First-principles data

r²SCAN + harmonic transition-state theory gives Ar migration by the interstitial mechanism in Ti2AlC [P63/mmc] (on the way Ar takes a site of Al and pushes that atom out, in the slowest direction, along [001]) (remark: not checked against measurements; one hop wasn't confirmed by a DFT saddle, so a barrier may be higher; a lower path may have been missed; most of the impurity would be trapped at vacancies, so a measured diffusivity would be lower) a log10 of the diffusion coefficient in m²/s at 100 °C of -86.8, a log10 of the diffusion coefficient in m²/s at 400 °C of -50.4, a log10 of the diffusion coefficient in m²/s at 800 °C of -33.6, an apparent activation energy of the diffusion coefficient at 400 °C of 6.04 eV and a log10 of the diffusion pre-exponential factor D$_{0}$ (m²/s) at 400 °C of -5.2.
r²SCAN on HSE06 geometries predicts that a lanthanum–hydrogen defect pair (La$_{Al}$–H$_{i}$) in α-alumina [No. 167] (charge 0, spin 1/2, about C1 symmetry, nucleus: O with 4 Al at 1.88 to 2.02 Å and 1 H at 2.00 Å, 2.0 Å from the atom with the most spin) (remark: this charge is never the stable one; in a test radical the isotropic part was over 25% off the all-electron value) has a ¹⁷O Fermi contact term of -48.7 MHz and an axial component of the ¹⁷O hyperfine tensor, (A∥ − A$_{iso}$)/2 of -10.5 MHz.
ωB97X-D3(BJ) predicts that the gas-phase ligand exchange VCl4 + AlH(CH3)2 → VHCl3 + Al(CH3)2Cl has a new V–H bond length in the first product of 1.58 Å, a Mayer bond order of the first product's new vanadium–hydrogen bond of 0.96, a charge on V in the first product from Hirshfeld population analysis of 0.35 e, a length of the newly formed Al–Cl bond in the second product of 2.11 Å, a Mayer bond order (MBO) of the newly formed Al–Cl bond in the second product of 1.14 and an Al Hirshfeld charge (product 2) of 0.58 e.
r²SCAN+rVV10 predicts that SiMe3(NMe2) adsorbed on bare monoclinic ZrO2(001) (coverage 0.93 per nm², intact) (remark: the surface is metastable, as it has a lower form; a bond of the surface opens) has a minimum N-Zr distance between adsorbate N and surface Zr of 2.43 Å, a maximum change in Si–N bond length upon adsorption of 0.095 Å, a maximum change in C–N bond length upon adsorption of 0.040 Å and a maximum change in Si–C bond length upon adsorption of -0.023 Å.